Simulation summary

crystal, space group, method, result
Sn2NbTa4, No. 166, r2SCAN, colour CIELAB (L*) 76; colour CIELAB (a*) 2; colour CIELAB (b*) 0.00; colour CIELAB (C*) 2
C20H26MnN4O12S2, P-1, r2SCAN+rVV10, hole mass (at 3° from [01−1]) 25 m_e